compound & symmetry & case & method & remark & magnetic moment [μB/atom] & experimental value \\
\hline
RhNi5Cu6 & P2/m & - & r2SCAN & - & 0.3 & - \\
FePdSb4 & P21/c & (001) surface, 6.4 Å film & HSE06 & - & 0.4 & - \\
Mn8N & - & film with its surfaces parallel to the (111) planes, thickness ~8 Å, Fe replacing the outermost Mn atoms & r2SCAN & - & 2.6 & - \\
ReFeP & - & film with its surfaces parallel to the (010) planes, thickness ~8 Å, Cr replacing the outermost Fe atoms & r2SCAN & - & 0.6 & - \\
BaRhTeO6 & - & film with its surfaces parallel to the (11-20) planes, about 8 Å thick, orientation given in the ordered crystal's axes, with sulfur in place of the outermost oxygen & HSE06 & - & 0.0 & - \\
BaCuCrAs2 & I-4m2, #119 & - & HISS & - & 0.6 & - \\
MgMnCu2S4 & I-42m, #121 & (100) face, film 10.6 angstroms in thickness & PBEsol & - & 0.5 & - \\
CrGeO4 & I41md, #109 & (110) face, film 4.4 angstroms in thickness & LDA & - & 0.3 & - \\
Fe2Co3PtNi2 & Cmmm, #65 & - & WC & - & 1.5 & - \\
Sc2V2O7 & C2/m, #12 & (010) face, film 4.4 angstroms in thickness & PBEsol & - & 0.2 & - \\
MnIr2Al4 & R-3m & (0001) surface, 20.1 Å film & LDA & - & 0.4 & - \\
FeCo4 & R-3m & - & BEEF-vdW & - & 1.9 & Fe0.2Co0.8 (alloy): saturation moment per atom = 1.95 μB \\
MgMnAu2 & P4/mmm, #123 & (110) face, film 9.1 angstroms in thickness & mBEEF & - & 1.1 & - \\
Mg2Eu & - & film with its surfaces parallel to the (10-10) planes, thickness ~11 Å, Ca replacing the outermost Eu atoms & PBEsol & - & 1.2 & - \\
IrCo4Pt & C2 & - & BEEF-vdW & - & 1.2 & - \\
FeNb2O6 & C2/m, #12 & - & r2SCAN & - & 0.4 & - \\
Rb2NaMnF6 & - & film with its surfaces parallel to the (100) planes, thickness ~12 Å, H replacing the outermost F atoms & PBEsol & - & 0.4 & - \\
MoRh2Co & I4/mmm, #139 & (100) face, film 5.6 angstroms in thickness & PBEsol & - & 0.4 & - \\
Pd5Ni & R32, #155 & (10-10) face, film 6.7 angstroms in thickness & vdW-DF2 & - & 0.4 & - \\
RuCo2Ni2Al5 & P4mm, #99 & - & PBEsol & - & 0.0 & - \\
RuCoCu & - & film with its surfaces parallel to the (10-10) planes, thickness ~9 Å, Ni replacing the outermost Cu atoms & r2SCAN & - & 1.0 & - \\
BaCoAuP & P4/nmm, #129 & (100) face, film 3.8 angstroms in thickness & BEEF-vdW & - & 0.0 & - \\
TiMn2Ga5 & I4/mmm & (100) surface, 3.8 Å film & PBEsol & - & 0.8 & - \\
Fe4Ni5 & I4/mmm, #139 & (100) face, film 7.5 angstroms in thickness & HSE06 & - & 1.8 & - \\
Ta2MnFe & P4/mmm, #123 & (110) face, film 4.3 angstroms in thickness & PBEsol & - & 0.0 & - \\
FePt2Au & R-3m, #166 & (11-20) face, film 6.9 angstroms in thickness & r2SCAN+rVV10 & - & 1.0 & - \\
V4MoMn5 & P4/mmm & (110) surface, 6.0 Å film & r2SCAN+rVV10 & doubtful & 0.5 & - \\
Ba3FeTaNbO9 & P3m1, #156 & - & r2SCAN & - & 0.3 & - \\
CoNi2Zn & I4/mmm, #139 & - & HSE06 & - & 0.8 & - \\
CoPtCuAl5 & P4mm, #99 & (110) face, film 6.0 angstroms in thickness & r2SCAN & - & 0.1 & - \\
Ti3Ga & - & film with its surfaces parallel to the (111) planes, thickness ~9 Å, Au replacing the outermost Ga atoms & vdW-DF-cx & - & 0.1 & - \\
MoFe2B4 & Immm & - & PBEsol & - & 0.2 & - \\